Simulation summary

We ran GGA-PBEsol on a (10-10) film of FePt2 (about 15 Å thick, with Mn for the outermost Fe) and found that its work function is 4.51 eV.

We ran PET-OMat-S (machine-learned potential) on orthorhombic ordered Ba0.5Sr1.5Ir4CuSb3 (Fmm2) and found that its speed of sound (shear waves, polycrystal) is 1.873 km/s and its θ_D from elastic constants is 225.0 K.

When a free-standing 2D crystal of monoclinic TiSn4S5Se5 (Cm) (1 layer) is calculated with r2SCAN+D3(BJ), the formation energy is -0.60 eV atom⁻¹.

We ran HSEsol on tetragonal PdAu4Ag4 intermetallic (I4/mmm) and found that its computed band gap is 0.00 eV.

We ran GGA-PBEsol on Sn substituting for Mg in Ba2MgPtO6 (Fm-3m) (1 in 4) and found that its energy of substitution is 1.13 eV.

When the (100) surface of ZrMnPt2 (I4/mmm) (6.0 Å film) is calculated with GGA-PBEsol, the total magnetic moment per atom is 0.88 μ_B/atom.

When hexagonal Y3PdIn5 intermetallic (P-62m) is calculated with OFR2, the density of states N(E) averaged over approximately E_F ± 0.4 eV is 0.326 states/eV per atom.

We ran HSE06 on the (11-20) face of trigonal KMnVF6 (potassium manganese vanadium fluoride) (P312) (10.9 Å film) and found that its ionisation energy is 6.71 eV.

When a neutral Ta vacancy in Ta2NbMo3 (P4/mmm) (24-atom cell) is calculated with HSE06, the density of states N(E) averaged over approximately E_F ± 0.4 eV is 0.666 states/eV per atom.

We ran HSE06 on monoclinic ordered Pb3SnTe0.5S1.5Se2 (Cm) (remark: doubtful: it includes the strain energy of another functional's geometry) and found that its enthalpy of mixing ΔH_mix from the R-3m end members Pb3SnS2Se2 and Pb3SnTe2Se2 is 3.006 meV per atom.

We ran GGA-PBEsol on the (100) face of orthorhombic PdAg3 intermetallic (Pmmn) (4.7 Å film) and found that its work function is 4.89 eV.

When monoclinic Y7ScO12 (yttrium scandium oxide) (Pm) is calculated with mBEEF (remark: doubtful), the directional harmonic mean hole mass ⟨1/m_h*⟩⁻¹ is 1.575 m0.

When the (010) face of monoclinic Pd3AgTe (palladium silver telluride) (P2_1/m) (7.1 Å film) is calculated with PET-OMat-S (machine-learned potential), the surface energy is 0.68 J/m2.

We ran optB86b-vdW on orthorhombic strontium metasilicate (Pna2_1) and found that its electron effective mass m* is 0.51 m0.

We ran GGA-PBEsol on V(Ni)× in orthorhombic Hf2TiNi4Si4 (hafnium titanium nickel silicide) (Immm) (33-atom cell) and found that its density of states N(E) averaged over approximately E_F ± 0.4 eV is 0.444 states/eV per atom.

We ran LDA on the (001) face of tetragonal VIr2 intermetallic (I4_1/amd) (11.5 Å film) and found that its total magnetic moment per atom is 0.00 μ_B/atom.